Computed values

Formula; Case; Functional; Remark; Result
SiBrCl3* dissociation to SiBrCl2* + Cl* over Si-terminated HfSi(210) (lattice constants b < c < a); -; harmonic transition-state theory on rev-vdW-DF2; this method missed its lab check on barriers; "log10 of the forward rate constant in s⁻¹ (200 °C) 8.9; log10 of the forward rate constant in s⁻¹ (300 °C) 9.5; log10 of the forward rate constant in s⁻¹ (400 °C) 10.0; log10 of the backward rate constant in s⁻¹ (300 °C, per site at unit coverages) -11.0; log10 of the reaction probability per collision from the gas (300 °C) -0.9"
N(CH3)2* → CH3NCH2* + H* on Si-precovered Co/Si-terminated CoSi(100) (12.8 Si/nm²); slab cell with a surface area of 1.17 nm²; harmonic transition-state theory on rev-vdW-DF2; "this method missed its lab check on clean surfaces' barriers; the barrier may be too high, as the path starts above the reactants' lowest state; the surface itself rearranges"; "log10 of the forward rate constant in s⁻¹ (200 °C) -1.9; log10 of the forward rate constant in s⁻¹ (300 °C) 0.8; log10 of the forward rate constant in s⁻¹ (400 °C) 2.7"
the reaction Zr(CH3O)(MeCp)2(CH3)* + H* → Zr(CH3O)(MeCp)2* + CH4* on Al-terminated D023-ZrAl3(110); -; harmonic transition-state theory on r²SCAN+rVV10//rev-vdW-DF2; the same calculation in rev-vdW-DF2 missed its lab check on barriers; "log10 of the forward rate constant in s⁻¹ (200 °C, per site at unit coverages) 3.9; log10 of the forward rate constant in s⁻¹ (300 °C, per site at unit coverages) 5.3; log10 of the forward rate constant in s⁻¹ (400 °C, per site at unit coverages) 6.3; log10 of the backward rate constant in s⁻¹ (300 °C, per site at unit coverages) -4.2"
N2O* → N2* + O* on Cp-precovered Ir(111) (1.9 Cp/nm²); slab cell with a surface area of 1.61 nm²; harmonic transition-state theory on rev-vdW-DF2; "this method missed its lab check on clean surfaces' barriers; the layer rearranges into a lower form than its reference; the layer has a lower arrangement that the search missed; counts from the reactant's rearranged layer; the top may be too high, as its layer is in a higher form than the reactant's"; "log10 of the forward rate constant in s⁻¹ (200 °C) 11.9; log10 of the forward rate constant in s⁻¹ (300 °C) 12.1; log10 of the forward rate constant in s⁻¹ (400 °C) 12.3"
elimination of one CH3CH(CH2)CH3 ligand from surface-bound Al(CH3CH(CH2)CH3)2(ethylcyclopentadienyl), leaving Al(CH3CH(CH2)CH3)(ethylcyclopentadienyl)* and CH3CH(CH2)CH3* on the Al-terminated (100) face of RuAl; -; harmonic transition-state theory on r²SCAN+rVV10//rev-vdW-DF2; "the same calculation in rev-vdW-DF2 missed its lab check on barriers; an adsorbate's ring lies on the surface, and has nearly left its metal"; "log10 of the forward rate constant in s⁻¹ (200 °C) 7.0; log10 of the forward rate constant in s⁻¹ (300 °C) 7.8; log10 of the forward rate constant in s⁻¹ (400 °C) 8.3"
hydrogen loss from adsorbed CH3CN (CH3CN* → CH2CN* + H*) on the Ni/Si-terminated NiSi(010) slab with bulk axes b < a < c; -; harmonic transition-state theory on RPBE//rev-vdW-DF2; -; "log10 of the forward rate constant in s⁻¹ (200 °C) -1.2; log10 of the forward rate constant in s⁻¹ (300 °C) 1.1; log10 of the forward rate constant in s⁻¹ (400 °C) 2.7; log10 of the backward rate constant in s⁻¹ (300 °C, per site at unit coverages) 5.3; log10 of the reaction probability per collision from the gas (300 °C) -7.5"
the reaction SiF3N(CH3)2* → N(CH3)2* + SiF3* on Si-terminated ZrSi2(021) (axes c < a < b); -; harmonic transition-state theory on r²SCAN+rVV10//rev-vdW-DF2; "the same calculation in rev-vdW-DF2 missed its lab check on barriers; DFT didn't follow the whole path"; "log10 of the forward rate constant in s⁻¹ (200 °C) 6.5; log10 of the forward rate constant in s⁻¹ (300 °C) 7.3; log10 of the forward rate constant in s⁻¹ (400 °C) 7.8; log10 of the backward rate constant in s⁻¹ (300 °C, per site at unit coverages) -2.8; log10 of the reaction probability per collision from the gas (300 °C) -5.1"
reaction TiCpCl3* → Ti(cyclo[CCHCHCHCH])Cl3* + H* on Si-terminated C54-TiSi2(111) precovered with 3.7 N(CH3)2 per nm²; slab cell with a surface area of 1.36 nm²; harmonic transition-state theory on rev-vdW-DF2; "this method missed its lab check on clean surfaces' barriers; the layer rearranges into a higher form than its reference, and a lower one may exist; may be too fast, as any rise to the separated fragments isn't counted"; "log10 of the forward rate constant in s⁻¹ (200 °C) -8.0; log10 of the forward rate constant in s⁻¹ (300 °C) -4.5; log10 of the forward rate constant in s⁻¹ (400 °C) -2.1; log10 of the reaction probability per collision from the gas (300 °C, if the layer doesn't block it) -16.0"